Compound; Case; Theory; Summed spin population Σρ(C) [electrons]; Summed spin population Σρ(P) [electrons]; Summed spin population Σρ(Si) [electrons]
4H-silicon carbide; interstitial C complexed with a P-for-Si substitution, 4H phase, S = 1/2 center at the Si h site, net charge 0 e, local symmetry close to Cs; HSE06; 0.81; 0.04; 0.16